According to AM05, Fe2NbZrP2 (Pmn2_1) ([001], [010] shear strain component = +4.5%) (remark: doubtful: the average over energy may be far from the value at the Fermi level itself, and can even change the other way) has a density of states within about 0.4 eV of the Fermi energy of 0.666 states/eV per atom.
According to r2SCAN meta-GGA, IrFeCaGe2 (C2) has a density of states within about 0.4 eV of the Fermi energy of 0.450 states/eV per atom, a spin polarisation of the electronic states near the Fermi level of -9.06 %, a maximum site-projected spin moment of 2.807 Bohr magnetons and a configurational energy (I-4m2 ordering taken as zero) of -12.63 meV atom⁻¹.
At the DFT (PBEsol) level, Pd4MgO8 (R-3m) shows a density of states within about 0.4 eV of the Fermi energy of 0.621 states/eV per atom.
At the mBEEF level, Pd4Zr2HfAs4 (Pm) (remark: doubtful: the average over energy may be far from the value at the Fermi level itself, and can even change the other way) shows a density of states within about 0.4 eV of the Fermi energy of 0.206 states/eV per atom.
According to SG4, Nb2WTaSi4Sb4 (I4mm) has a density of states within about 0.4 eV of the Fermi energy of 0.292 states/eV per atom.
According to BEEF-vdW, NiSeO (P213) has a density of states within about 0.4 eV of the Fermi energy of 0.681 states/eV per atom.
At the N12 level, Fe2PdNi5 (Pbam) (+0.5% biaxial strain in the (001) plane) shows a density of states within about 0.4 eV of the Fermi energy of 0.987 states/eV per atom, a spin polarisation of the electronic states near the Fermi level of -67.63 % and a maximum site-projected spin moment of 2.819 Bohr magnetons.
According to r2SCAN meta-GGA, beta-Mn-type Al2Mo3C (+1.6% strain along [111], no Poisson relaxation) has a density of states within about 0.4 eV of the Fermi energy of 0.640 states/eV per atom, an energy difference ΔE with respect to the unstrained lattice of 3.832 meV atom⁻¹ and a uniaxial stress (tension positive) of 6.006 GPa.
At the rMS-RPBEl level, Ga3Y6O2 (I4/mmm) shows a density of states within about 0.4 eV of the Fermi energy of 0.390 states/eV per atom.
At the SG4 level, Al3B3Sb4As2 (P3m1) shows a density of states within about 0.4 eV of the Fermi energy of 0.174 states/eV per atom.
According to DFT (PBEsol), Ni3CoHf4Si4 (Pm) has a density of states within about 0.4 eV of the Fermi energy of 0.557 states/eV per atom.
At the r2SCAN meta-GGA level, Co3Mn8Nb (P3m1) (remark: doubtful) shows a density of states within about 0.4 eV of the Fermi energy of 0.793 states/eV per atom, a spin polarisation of the electronic states near the Fermi level of -10.02 % and a maximum site-projected spin moment of 3.309 Bohr magnetons.
According to DFT (PBEsol), GaCd2AgO4 (Fmm2) has a density of states within about 0.4 eV of the Fermi energy of 0.267 states/eV per atom.
At the HSE12s level, GaNiCoTa (P4_2/mmc) shows a density of states within about 0.4 eV of the Fermi energy of 0.190 states/eV per atom, a spin polarisation of the electronic states near the Fermi level of 30.43 % and a maximum site-projected spin moment of 1.744 Bohr magnetons.
According to DFT (PBEsol), Sn2PdSr (Pnma) (in the unit cell of BaPdSn2) (remark: doubtful) has a density of states within about 0.4 eV of the Fermi energy of 0.427 states/eV per atom.
At the DFT (PBEsol) level, InPd6Cr (P4/mmm) (under uniaxial strain of +1% in the [100] direction) shows a density of states within about 0.4 eV of the Fermi energy of 0.913 states/eV per atom, a maximum site-projected spin moment of 2.770 Bohr magnetons, an energy difference ΔE with respect to the unstrained lattice of 0.425 meV atom⁻¹ and a uniaxial stress (tension positive) of 0.955 GPa.
According to HSE06 hybrid DFT, Ta3V7FeAl (P3m1) has a density of states within about 0.4 eV of the Fermi energy of 0.716 states/eV per atom.
According to DFT (PBEsol), FeWB2 (Pnma) (under uniaxial strain of +1% in the [001] direction) has a density of states within about 0.4 eV of the Fermi energy of 0.479 states/eV per atom, an energy difference ΔE with respect to the unstrained lattice of 0.884 meV atom⁻¹ and a uniaxial stress (tension positive) of 3.049 GPa.
At the r2SCAN meta-GGA level, Zn6Au8TiHf (Cmmm) (+2.4% strain along [100], no Poisson relaxation) shows a density of states within about 0.4 eV of the Fermi energy of 0.427 states/eV per atom, an energy difference ΔE with respect to the unstrained lattice of 4.677 meV atom⁻¹ and a uniaxial stress (tension positive) of 3.750 GPa.
According to optB86b-vdW, Re2Sn2Se5Te3 (P3m1) (P = 6 GPa) (remark: doubtful: the average over energy may be far from the value at the Fermi level itself, and can even change the other way) has a density of states within about 0.4 eV of the Fermi energy of 0.598 states/eV per atom.
At the DFT (PBEsol) level, Fe6C3N2 (R-3m) (P = 4 GPa) shows a density of states within about 0.4 eV of the Fermi energy of 0.771 states/eV per atom.
According to r2SCAN meta-GGA, In3Na (Pm-3m) has a density of states within about 0.4 eV of the Fermi energy of 0.409 states/eV per atom, a Hill shear modulus of 17.46 GPa, an isotropic Young's modulus in the Voigt–Reuss–Hill (VRH) scheme of 44.86 GPa, an elastic constant C11 of 54.83 GPa, an elastic constant C12 of 24.78 GPa and an elastic constant C44 of 19.29 GPa.
According to DFT (PBEsol), Al2Ti4CN (P-31m) has a density of states within about 0.4 eV of the Fermi energy of 0.419 states/eV per atom.
According to r2SCAN-L, Pb7Nb10 (P-31m) (biaxially strained by -2.4% in the (0001) plane, cell otherwise fixed) has a density of states within about 0.4 eV of the Fermi energy of 0.642 states/eV per atom.
At the BLYP level, Zn12W (Im-3) shows a density of states within about 0.4 eV of the Fermi energy of 0.289 states/eV per atom.
At the r2SCAN meta-GGA level, TaWMoN3 (R3) shows a density of states within about 0.4 eV of the Fermi energy of 0.411 states/eV per atom.
At the DFT (PBEsol) level, Ga4Al2N3AsP2 (R3) (+2.4% biaxial strain in the (0001) plane, other dimensions held) shows a density of states within about 0.4 eV of the Fermi energy of 0.088 states/eV per atom, an energy difference ΔE with respect to the unstrained lattice of 13.54 meV atom⁻¹ and an average in-plane normal stress (+ tensile, − compressive) of 5.569 GPa.
According to r2SCAN+D3(BJ), Pb3CGe2 (P-4m2) has a density of states within about 0.4 eV of the Fermi energy of 0.233 states/eV per atom.
According to GFN1-xTB (tight binding), Ti9O17 (P-1) (biaxially strained by +1% in the (010) plane) has a density of states within about 0.4 eV of the Fermi energy of 0.907 states/eV per atom, an energy difference ΔE with respect to the unstrained lattice of 1.568 meV atom⁻¹ and an average in-plane normal stress (+ tensile, − compressive) of 2.518 GPa.
At the DFT-LDA level, Cu2NCl (P-6m2) shows a density of states within about 0.4 eV of the Fermi energy of 0.872 states/eV per atom and a maximum site-projected spin moment of 0.000 Bohr magnetons.
At the r2SCAN meta-GGA level, Zn2Au9 (C2/m) shows a density of states within about 0.4 eV of the Fermi energy of 0.266 states/eV per atom.
According to HSE06 hybrid DFT, Pd12TiHf3 (P-3m1) has a density of states within about 0.4 eV of the Fermi energy of 0.167 states/eV per atom.